Relaxed structures from a DFT study of randomly placed Re atoms on Rh sites in Rh (Fm-3m); 2.9 per 100 lattice sites

They can include metastable forms, forms that only their symmetry keeps from distorting, and reference structures, such as a clean host or a free molecule. Many lattices were held, and may come from another functional. Learned potentials proposed many of the starting structures, and made any amorphous part.

A periodic cell (6 Re and 202 Rh atoms), relaxed in PBEsol with the lattice free:
208
Lattice="3.7809 -9.4382 9.4439 3.7781 -7.5554 -11.3364 13.2228 5.6618 0.003" pbc="T T T"
Rh 16.993 -1.896 -11.332
Rh 5.702 -7.55 -9.455
Rh 7.555 -5.663 -9.446
Rh 11.336 -5.661 -9.439
Rh 9.45 -3.784 -9.449
Rh 13.237 -3.792 -9.447
Rh 16.971 -3.788 -9.435
Rh 15.111 -1.888 -9.444
Rh 5.672 -9.438 -7.576
Rh 9.437 -9.441 -7.575
Rh 7.559 -7.573 -7.569
Rh 5.677 -5.672 -7.568
Rh 9.448 -5.672 -7.559
Rh 13.235 -5.668 -7.57
Rh 16.992 -5.669 -7.575
Rh 7.556 -3.776 -7.551
Rh 11.338 -3.78 -7.559
Rh 15.111 -3.801 -7.568
Rh 13.223 -1.892 -7.553
Rh 15.11 -0.006 -7.559
Rh 3.768 -7.556 -7.546
Rh 11.347 -7.559 -7.55
Rh 5.678 -11.33 -5.661
Rh 9.448 -11.33 -5.672
Rh 7.557 -9.445 -5.669
Rh 11.351 -9.443 -5.659
Rh 5.667 -7.558 -5.674
Rh 9.445 -7.558 -5.674
Rh 13.229 -7.554 -5.666
Rh 17.001 -7.551 -5.673
Rh 3.769 -5.674 -5.664
Rh 7.552 -5.654 -5.658
Rh 11.322 -5.668 -5.657
Rh 15.114 -5.665 -5.658
Rh 5.663 -3.777 -5.663
Rh 9.446 -3.781 -5.67
Rh 13.224 -3.779 -5.67
Rh 16.992 -3.78 -5.651
Rh 7.566 -1.9 -5.691
Rh 11.334 -1.89 -5.664
Rh 13.235 -0.001 -5.651
Rh 15.112 1.871 -5.652
Rh 15.11 -1.866 -5.64
Rh 9.447 -13.221 -3.779
Rh 7.565 -11.333 -3.782
Rh 11.325 -11.32 -3.779
Rh 15.116 -11.33 -3.774
Rh 5.68 -9.455 -3.784
Rh 9.447 -9.441 -3.784
Rh 13.226 -9.447 -3.776
Rh 17.003 -9.444 -3.778
Rh 7.558 -7.558 -3.786
Rh 11.337 -7.556 -3.778
Rh 15.111 -7.557 -3.783
Rh 18.887 -7.555 -3.777
Rh 3.77 -7.541 -3.781
Rh 5.677 -5.664 -3.777
Rh 9.441 -5.67 -3.778
Rh 13.223 -5.667 -3.782
Rh 17.004 -5.67 -3.779
Rh 3.77 -3.787 -3.779
Rh 7.551 -3.77 -3.774
Rh 11.324 -3.794 -3.782
Rh 15.112 -3.785 -3.777
Rh 5.668 -1.873 -3.755
Rh 9.448 -1.889 -3.782
Rh 13.237 -1.878 -3.781
Rh 7.565 0.012 -3.774
Rh 11.328 -0.001 -3.775
Re 15.106 -0.005 -3.778
Rh 13.24 1.874 -3.772
Rh 9.455 -15.122 -1.889
Rh 7.544 -13.203 -1.889
Rh 11.337 -13.217 -1.895
Rh 15.128 -13.223 -1.904
Rh 5.665 -11.327 -1.889
Rh 9.444 -11.333 -1.892
Rh 13.226 -11.337 -1.891
Rh 17.007 -11.332 -1.891
Rh 7.559 -9.442 -1.89
Rh 11.333 -9.441 -1.887
Rh 15.11 -9.445 -1.892
Rh 18.89 -9.446 -1.887
Rh 5.67 -7.551 -1.891
Rh 9.45 -7.558 -1.889
Rh 13.225 -7.554 -1.889
Rh 17 -7.557 -1.888
Rh 3.767 -5.68 -1.915
Rh 7.567 -5.68 -1.892
Rh 11.338 -5.666 -1.89
Rh 15.112 -5.664 -1.89
Rh 1.912 -3.772 -1.907
Rh 5.655 -3.761 -1.886
Rh 9.445 -3.777 -1.888
Rh 13.232 -3.779 -1.893
Rh 17.005 -3.777 -1.891
Re 3.765 -1.902 -1.893
Rh 7.577 -1.896 -1.896
Rh 11.345 -1.917 -1.902
Rh 15.108 -1.872 -1.9
Rh 5.661 -0.006 -1.879
Rh 9.435 0.013 -1.885
Rh 13.225 -0.01 -1.899
Rh 11.345 1.881 -1.898
Rh 13.201 3.774 -1.897
Rh 7.55 -15.097 -0.002
Rh 9.445 -13.219 -0.004
Rh 7.557 -11.328 0.002
Rh 11.335 -11.335 -0.002
Rh 15.103 -11.309 0.012
Rh 5.668 -9.435 -0.007
Rh 9.446 -9.446 0
Rh 13.217 -9.44 -0.004
Rh 17.002 -9.444 0.002
Rh 7.559 -7.554 -0.001
Rh 11.338 -7.553 0
Rh 15.112 -7.555 -0.003
Rh 18.887 -7.552 0.009
Rh 3.782 -7.544 -0.005
Rh 5.677 -5.657 0.01
Rh 9.452 -5.666 -0.002
Rh 13.228 -5.665 0.001
Rh 17.004 -5.668 -0.003
Rh 7.564 -3.787 0.001
Rh 11.339 -3.776 -0.003
Rh 15.117 -3.788 0.007
Rh 3.772 -3.747 -0.005
Rh 1.923 -1.869 0.011
Rh 5.629 -1.884 -0.004
Rh 9.438 -1.886 0.001
Rh 13.226 -1.885 -0.002
Re 3.78 0.001 -0.005
Rh 7.562 0.012 -0.011
Rh 11.315 0.009 0.029
Rh 15.115 0.006 0.01
Rh 5.674 1.871 -0.007
Rh 9.443 1.888 0.003
Rh 13.2 1.874 0.012
Rh 11.341 3.755 0.012
Rh 7.558 -13.219 1.892
Rh 5.667 -11.311 1.88
Rh 9.443 -11.332 1.892
Rh 13.228 -11.331 1.884
Rh 7.561 -9.438 1.891
Rh 11.332 -9.44 1.891
Rh 15.101 -9.438 1.882
Rh 5.667 -7.552 1.884
Rh 9.451 -7.554 1.89
Rh 13.223 -7.552 1.891
Rh 17.007 -7.556 1.889
Rh 3.777 -5.678 1.898
Rh 7.57 -5.672 1.886
Rh 11.338 -5.663 1.891
Rh 15.114 -5.668 1.888
Rh 1.907 -3.758 1.881
Rh 5.652 -3.762 1.885
Rh 9.449 -3.774 1.889
Rh 13.227 -3.775 1.89
Rh 17.005 -3.778 1.888
Re 3.777 -1.886 1.896
Rh 7.563 -1.91 1.909
Rh 11.329 -1.896 1.886
Rh 15.124 -1.901 1.884
Rh 5.65 -0.012 1.877
Rh 9.448 0.015 1.892
Rh 13.2 -0.001 1.885
Re 11.355 1.89 1.913
Rh 7.559 -11.328 3.776
Rh 5.673 -9.444 3.782
Rh 9.447 -9.44 3.784
Rh 13.23 -9.438 3.775
Rh 3.783 -7.551 3.78
Rh 11.335 -7.553 3.772
Rh 15.128 -7.553 3.764
Rh 7.548 -7.543 3.76
Rh 5.67 -5.662 3.776
Rh 9.449 -5.666 3.779
Rh 13.224 -5.667 3.782
Rh 16.994 -5.67 3.766
Rh 3.774 -3.77 3.771
Rh 7.556 -3.779 3.781
Rh 11.336 -3.765 3.768
Rh 15.108 -3.778 3.777
Rh 9.449 -1.888 3.785
Rh 13.223 -1.884 3.776
Rh 11.334 0.013 3.767
Rh 15.111 0 3.777
Rh 5.679 -11.317 5.681
Rh 7.562 -9.455 5.681
Rh 5.674 -7.555 5.668
Rh 9.464 -7.557 5.687
Rh 13.216 -7.555 5.68
Rh 3.782 -5.672 5.673
Rh 7.559 -5.658 5.659
Rh 11.336 -5.68 5.683
Rh 15.101 -5.652 5.667
Rh 9.448 -3.783 5.671
Rh 13.22 -3.778 5.67
Rh 16.994 -3.777 5.653
Rh 11.338 -1.906 5.678
Rh 15.108 -1.883 5.662
Re 11.339 -7.539 7.544
Rh 15.13 -3.75 7.545
Rh 5.686 -9.454 7.569
Rh 7.553 -7.554 7.565
Rh 3.776 -7.538 7.559
Rh 9.46 -5.681 7.561
Rh 13.214 -5.684 7.56

A periodic cell (6 Re and 202 Rh atoms), relaxed in PBEsol with the lattice free:
208
Lattice="3.7797 -7.5537 -11.3329 -11.332 3.7793 -7.5544 7.5537 11.3308 -3.7796" pbc="T T T"
Rh -1.903 3.793 -20.779
Rh 0.004 5.663 -20.778
Rh -5.676 -1.876 -18.889
Rh -3.776 0.001 -18.886
Rh -1.897 1.892 -18.879
Rh -3.779 3.777 -18.885
Rh 0.005 3.777 -18.893
Rh -1.882 5.664 -18.89
Rh 1.88 5.677 -18.863
Rh 0.001 7.557 -18.886
Rh -5.664 -3.777 -17
Rh -7.555 -1.888 -16.996
Rh -3.774 -1.89 -16.998
Rh -5.667 0.001 -16.995
Rh -1.901 0.003 -16.982
Rh -3.776 1.889 -16.996
Rh 0.002 1.888 -17.008
Rh 3.78 1.89 -17.003
Rh -1.883 3.776 -17.004
Rh 1.89 3.777 -17.001
Rh 5.664 3.778 -17.004
Rh -3.779 5.669 -17.003
Rh 0 5.668 -16.996
Rh 3.781 5.669 -16.999
Rh -1.9 7.558 -17.011
Rh 1.891 7.555 -17.007
Rh 0.003 9.448 -16.997
Rh -1.884 -5.662 -15.102
Rh -3.773 -3.786 -15.121
Rh 0.006 -3.773 -15.114
Rh -5.664 -1.889 -15.108
Rh -1.889 -1.875 -15.092
Rh 1.892 -1.892 -15.116
Rh -7.565 0.002 -15.121
Rh -3.781 0.001 -15.115
Rh 0.015 -0.001 -15.127
Rh 3.778 -0.001 -15.112
Rh -5.663 1.894 -15.115
Rh -1.885 1.887 -15.11
Rh 1.889 1.893 -15.113
Rh 5.669 1.891 -15.113
Rh -3.776 3.794 -15.126
Rh 0.002 3.78 -15.108
Rh 3.778 3.779 -15.112
Rh 7.556 3.78 -15.113
Rh -1.884 5.656 -15.125
Rh 1.886 5.685 -15.096
Rh 5.667 5.667 -15.109
Rh 0.003 7.55 -15.093
Rh -3.77 7.557 -15.109
Rh 3.766 7.551 -15.095
Rh -1.882 9.446 -15.114
Rh 1.907 9.434 -15.124
Rh -0.01 -5.664 -13.21
Rh -1.877 -3.774 -13.236
Rh 1.892 -3.776 -13.227
Rh -3.775 -1.873 -13.208
Rh 0.003 -1.89 -13.219
Rh 3.782 -1.876 -13.212
Rh -9.437 0.004 -13.216
Rh -5.644 0.012 -13.22
Rh -1.901 0.001 -13.206
Rh 1.888 -0.001 -13.225
Rh 5.668 0 -13.224
Rh -7.538 1.878 -13.218
Rh -3.778 1.878 -13.205
Rh 0.003 1.892 -13.224
Rh 3.779 1.891 -13.224
Rh 7.553 1.888 -13.217
Rh -5.664 3.778 -13.218
Rh -1.9 3.761 -13.234
Rh 1.889 3.773 -13.223
Rh 5.683 3.764 -13.221
Rh 9.442 3.777 -13.217
Rh -3.773 5.667 -13.222
Rh 0.013 5.683 -13.218
Rh 3.772 5.68 -13.226
Rh 7.552 5.665 -13.224
Rh -5.677 7.56 -13.235
Rh -1.894 7.572 -13.214
Re 1.904 7.555 -13.242
Rh 5.672 7.556 -13.223
Rh -3.767 9.443 -13.206
Rh 0.008 9.429 -13.208
Rh -1.892 11.337 -13.215
Rh 1.892 -5.67 -11.336
Rh 0.014 -3.79 -11.335
Rh 3.777 -3.773 -11.333
Rh -1.903 -1.871 -11.329
Rh 1.89 -1.891 -11.335
Rh 5.668 -1.888 -11.331
Rh -7.559 -0.003 -11.329
Re -3.77 -0.002 -11.334
Rh 0.01 0.001 -11.332
Rh 3.777 0 -11.333
Rh -9.452 1.902 -11.349
Rh -5.656 1.87 -11.34
Rh -1.89 1.878 -11.343
Rh 1.889 1.893 -11.332
Rh 5.665 1.888 -11.336
Rh -7.572 3.787 -11.334
Rh -3.776 3.79 -11.33
Rh 0.013 3.797 -11.331
Rh 3.78 3.778 -11.339
Rh 7.555 3.775 -11.33
Rh -5.679 5.667 -11.344
Rh -1.887 5.671 -11.319
Rh 1.9 5.672 -11.345
Rh 5.665 5.666 -11.334
Rh 9.44 5.669 -11.333
Rh 3.76 7.544 -11.341
Rh -3.747 7.567 -11.323
Rh -0.014 7.565 -11.336
Rh 7.552 7.557 -11.337
Rh -5.673 9.444 -11.33
Re -1.899 9.436 -11.339
Rh 1.895 9.422 -11.349
Rh -3.766 11.317 -11.327
Rh -0.006 11.33 -11.321
Rh -1.898 13.225 -11.334
Rh -3.789 -1.882 -9.454
Rh -0.004 -1.897 -9.46
Rh -1.891 0.014 -9.456
Rh -3.799 1.88 -9.46
Rh -0.002 1.891 -9.453
Rh 3.792 1.882 -9.457
Rh -0.006 5.697 -9.461
Rh -3.753 9.439 -9.457
Rh -0.023 9.433 -9.46
Rh 3.759 9.433 -9.452
Rh -1.885 11.323 -9.462
Rh 0.012 13.215 -9.463
Rh 1.888 -3.776 -9.445
Rh 3.774 -1.886 -9.442
Rh -5.662 0.014 -9.44
Rh 1.885 0.003 -9.442
Rh 5.663 0 -9.442
Rh -7.544 1.883 -9.431
Rh 1.9 3.749 -9.43
Rh -9.442 3.776 -9.442
Rh -5.679 3.751 -9.435
Rh -1.888 3.775 -9.442
Rh 5.667 3.778 -9.447
Rh -7.54 5.666 -9.431
Rh -3.766 5.677 -9.446
Rh 3.773 5.662 -9.446
Rh 7.554 5.668 -9.441
Rh -5.675 7.555 -9.448
Re -1.903 7.552 -9.423
Rh 1.896 7.558 -9.437
Rh 5.676 7.558 -9.435
Rh -7.553 9.444 -9.442
Rh 1.899 11.364 -9.45
Rh -1.876 -1.895 -7.557
Rh 1.888 -1.885 -7.553
Rh -3.79 0.014 -7.553
Rh 3.777 -0.002 -7.552
Re -5.645 1.907 -7.555
Rh 5.665 1.89 -7.556
Rh -7.541 3.761 -7.556
Rh 3.772 3.778 -7.558
Rh -5.663 5.677 -7.559
Rh -1.873 5.677 -7.556
Rh 1.882 5.665 -7.559
Rh 5.654 5.661 -7.567
Rh -3.766 7.557 -7.576
Rh -0.008 7.557 -7.571
Rh 3.778 7.553 -7.558
Rh 7.556 7.556 -7.552
Rh -1.886 9.429 -7.57
Rh 5.666 9.447 -7.558
Rh -0.003 11.331 -7.56
Rh 3.78 11.333 -7.56
Rh 0.007 0.011 -7.53
Rh -1.868 1.891 -7.545
Rh 1.874 1.886 -7.539
Rh -3.793 3.771 -7.548
Rh -0.004 3.764 -7.543
Rh 1.896 9.429 -7.536
Rh -0.002 -1.896 -5.668
Rh -1.88 0.014 -5.67
Rh 1.876 0.016 -5.667
Rh -3.793 1.892 -5.681
Re -0.006 1.891 -5.666
Rh 3.785 1.89 -5.668
Rh -5.664 3.768 -5.679
Rh -1.88 3.756 -5.656
Rh 1.874 3.764 -5.67
Rh -3.795 5.681 -5.669
Rh 0.003 5.671 -5.664
Rh 3.791 5.676 -5.666
Rh -1.887 7.552 -5.666
Rh 1.904 7.55 -5.651
Rh 5.671 7.554 -5.666
Rh 3.781 9.446 -5.669
Rh 7.552 9.432 -5.655
Rh 5.67 11.333 -5.674
Rh 0.001 0.015 -3.793
Rh -1.861 1.89 -3.776
Rh 1.876 1.889 -3.79
Rh 0.006 3.763 -3.79
Rh 3.777 3.776 -3.78
Rh 1.889 5.666 -3.782
Rh 3.782 7.556 -3.775
Rh 5.651 9.457 -3.778
Rh 7.551 11.33 -3.78
Rh 0.004 1.891 -1.879
Rh 1.889 3.778 -1.889

A periodic cell (6 Re and 202 Rh atoms), relaxed in PBEsol with the lattice free:
208
Lattice="0.0011 7.5554 11.3326 0.0004 -11.3334 7.5552 15.1179 0.0002 0.0013" pbc="T T T"
Rh 0.002 -0.004 0.003
Rh 3.777 -0.007 0.018
Rh 7.558 0.002 0.003
Rh 11.337 -0.002 0.005
Re 3.78 -1.892 1.883
Rh 7.563 -1.886 1.889
Rh 11.353 -1.89 1.905
Rh 15.114 -1.891 1.923
Rh 1.897 -0.028 1.897
Rh 5.655 -0.013 1.893
Rh 9.45 -0.004 1.89
Rh 13.232 -0.014 1.903
Rh 5.693 -5.663 3.777
Rh 0 -3.758 3.776
Rh 3.769 -3.755 3.769
Rh 7.558 -3.775 3.776
Rh 11.354 -3.764 3.776
Re 1.889 -1.889 3.784
Rh 5.658 -1.89 3.764
Rh 9.439 -1.888 3.78
Re 13.222 -1.893 3.78
Rh 0.001 -0.022 3.776
Rh 3.768 -0.024 3.766
Rh 7.558 -0.002 3.778
Rh 11.353 -0.014 3.779
Rh 1.902 1.899 3.778
Rh 5.692 1.886 3.777
Rh 9.438 1.899 3.776
Rh 13.204 1.899 3.777
Rh 15.11 -1.889 5.646
Rh 1.891 -0.003 5.648
Rh 1.899 -7.57 5.661
Rh 5.669 -7.557 5.668
Rh 9.436 -7.556 5.681
Rh 13.231 -7.553 5.675
Rh 0.002 -5.662 5.664
Rh 3.78 -5.676 5.68
Rh 7.56 -5.663 5.665
Rh 11.338 -5.664 5.662
Rh 1.892 -3.772 5.65
Rh 5.667 -3.774 5.665
Rh 9.453 -3.776 5.664
Rh 13.228 -3.752 5.666
Rh 3.762 -1.888 5.659
Rh 7.572 -1.89 5.678
Rh 11.352 -1.888 5.653
Rh 5.668 -0.002 5.668
Rh 9.452 0 5.668
Rh 13.229 -0.011 5.655
Rh 0.001 1.888 5.661
Rh 3.78 1.902 5.676
Rh 7.558 1.886 5.667
Rh 11.338 1.886 5.669
Rh 9.449 3.779 5.668
Rh 13.231 3.778 5.668
Rh 1.889 -9.451 7.545
Rh 5.68 -5.666 7.54
Rh 13.22 -5.679 7.548
Rh 3.784 -0.003 7.544
Rh 5.678 -9.449 7.572
Rh 9.451 -9.446 7.556
Rh 13.219 -9.435 7.558
Rh 0.005 -7.556 7.553
Rh 3.78 -7.56 7.559
Rh 7.559 -7.555 7.557
Rh 11.336 -7.556 7.552
Rh 1.888 -5.665 7.57
Rh 9.451 -5.663 7.555
Rh 0.002 -3.779 7.554
Rh 3.778 -3.781 7.552
Rh 7.561 -3.781 7.555
Rh 11.338 -3.778 7.554
Rh 1.9 -1.881 7.56
Rh 5.682 -1.894 7.566
Rh 9.439 -1.89 7.573
Rh 13.223 -1.887 7.58
Rh 0 0.002 7.552
Rh 7.558 0.002 7.551
Rh 11.339 0 7.554
Rh 1.887 1.889 7.577
Rh 5.669 1.893 7.552
Rh 9.45 1.892 7.554
Rh 13.233 1.904 7.565
Rh 0.002 3.783 7.553
Rh 3.782 3.784 7.558
Rh 7.563 3.775 7.556
Rh 11.334 3.775 7.555
Rh 3.78 -9.435 9.443
Rh 7.574 -9.432 9.444
Rh 11.336 -9.447 9.445
Rh 15.108 -9.437 9.444
Rh 5.67 -7.555 9.44
Rh 9.451 -7.552 9.442
Rh 13.229 -7.555 9.447
Rh 7.556 -5.666 9.445
Rh 11.34 -5.671 9.445
Rh 5.668 -3.784 9.445
Rh 9.452 -3.781 9.449
Rh 13.231 -3.792 9.432
Rh 0 -1.893 9.443
Rh 3.785 -1.894 9.445
Rh 7.562 -1.891 9.444
Rh 11.333 -1.889 9.441
Rh 1.902 -0.003 9.43
Rh 5.673 0.003 9.441
Rh 9.439 0.005 9.431
Rh 13.228 -0.002 9.43
Rh 3.786 1.877 9.43
Rh 7.558 1.891 9.446
Rh 11.34 1.888 9.445
Rh 15.115 1.89 9.448
Rh 1.89 3.78 9.449
Rh 5.67 3.774 9.447
Rh 9.45 3.771 9.449
Rh 13.228 3.789 9.437
Rh 3.785 5.668 9.434
Rh 7.568 5.666 9.441
Rh 11.331 5.668 9.449
Rh 15.106 5.672 9.435
Rh 1.89 -7.544 9.462
Rh 0.013 -5.667 9.459
Rh 3.771 -5.666 9.459
Rh 1.889 -3.789 9.461
Rh 7.557 -7.552 11.336
Rh 11.337 -7.555 11.337
Rh 0.012 -7.548 11.335
Rh 3.773 -7.546 11.335
Re 1.891 -5.68 11.322
Rh 5.676 -5.671 11.334
Rh 9.45 -5.672 11.332
Rh 13.222 -5.662 11.335
Rh 0.014 -3.789 11.338
Rh 3.767 -3.791 11.337
Rh 7.557 -3.777 11.335
Rh 11.342 -3.774 11.336
Rh 1.889 -1.88 11.318
Rh 5.691 -1.88 11.317
Rh 9.452 -1.889 11.33
Rh 13.208 -1.865 11.336
Rh 3.78 -0.003 11.331
Rh 7.565 0.003 11.331
Rh 11.348 0.003 11.345
Rh 15.105 -0.005 11.347
Rh 1.889 1.889 11.311
Rh 5.666 1.888 11.337
Rh 9.454 1.887 11.335
Rh 13.231 1.863 11.337
Rh 0 3.776 11.338
Rh 3.781 3.783 11.349
Rh 7.558 3.776 11.336
Rh 11.34 3.776 11.339
Rh 1.917 5.655 11.338
Rh 5.663 5.669 11.337
Rh 9.436 5.667 11.317
Rh 13.222 5.663 11.312
Rh 1.89 -7.54 13.209
Rh 5.671 -7.547 13.224
Rh 0.019 -5.661 13.21
Rh 3.769 -5.667 13.21
Rh 7.558 -5.665 13.223
Rh 11.339 -5.662 13.226
Rh 1.901 -3.788 13.222
Rh 5.667 -3.778 13.222
Rh 9.439 -3.789 13.221
Rh 13.232 -3.787 13.223
Rh 0.004 -1.88 13.226
Rh 3.763 -1.892 13.233
Rh 7.561 -1.891 13.221
Rh 11.351 -1.873 13.221
Rh 1.896 -0.014 13.234
Rh 5.67 -0.002 13.219
Rh 9.445 -0.004 13.221
Re 13.232 0.008 13.217
Rh 3.777 1.875 13.223
Rh 7.576 1.878 13.219
Rh 11.352 1.878 13.221
Rh 15.096 1.868 13.226
Rh 1.911 3.807 13.231
Rh 5.653 3.786 13.225
Rh 9.439 3.79 13.222
Rh 13.233 3.801 13.233
Rh 1.889 -5.674 15.128
Rh 5.694 -5.675 15.131
Rh 9.452 -5.665 15.114
Rh 13.204 -5.672 15.118
Rh 0.017 -3.76 15.104
Rh 3.767 -3.764 15.109
Rh 7.558 -3.777 15.111
Rh 11.341 -3.77 15.109
Re 1.89 -1.876 15.125
Rh 5.677 -1.886 15.107
Rh 9.451 -1.883 15.111
Rh 13.226 -1.876 15.093
Rh 0 -0.006 15.1
Rh 3.77 -0.008 15.108
Rh 7.56 -0.004 15.112
Rh 11.351 -0.001 15.097
Rh 1.901 1.878 15.108
Rh 9.441 1.876 15.115
Rh 13.207 1.863 15.103
Rh 1.891 -3.765 16.985
Rh 5.666 -3.773 17
Rh 9.451 -3.77 16.998
Rh 13.231 -3.782 17.013
Rh 0.013 -1.89 16.985
Rh 3.774 -1.879 16.973
Rh 7.554 -1.893 17.002
Rh 11.344 -1.887 16.997
